Si(100)-(2×1), with one Cl on each dimer atom, etch step (*Si)2(*SiCl)Si• + SF4(g) → (*Si)2(*SiCl)SiF + SF3(g) (the dangling bond taking F from SF4), 1.18 nm² cell by HSE06-D3(BJ)//r2SCAN+rVV10 with a CCSD(T) cluster correction (remark: not checked against measurements) → adsorption energy before reaction (negative if bound) 0.00 eV, reaction energy ΔE = E(separated products) − E(separated reactants) -1.62 eV, energy of reaction from the isolated reactants to the adsorbed products, without desorption -1.84 eV, reaction energy of the product desorption step 0.22 eV